Ti2CrIr2CuGa2 [P-4m2] by r2SCAN meta-GGA (remark: doubtful: it includes the strain energy of another functional's geometry) → formation energy from the elements -0.60 eV atom⁻¹
MgSn2Bi2 [R-3m] by PET-MAD-S 1.6 (machine-learned potential) → lowest zone-center optical phonon frequency (negative if imaginary) 49.34 1/cm